La₂PtAu [R3̄m, no. 166]
functional: DFT (LDA)
D(E) averaged from about 0.2 eV below to about 0.2 eV above E_F: 0.594 states/eV per atom
⟨v_F⟩: 4.795 10⁵ m/s

PdPtGe [P4/nmm], on the lattice of PdNiGe
functional: HSE12s+SOC
D(E) averaged from about 0.2 eV below to about 0.2 eV above E_F: 0.129 states/eV per atom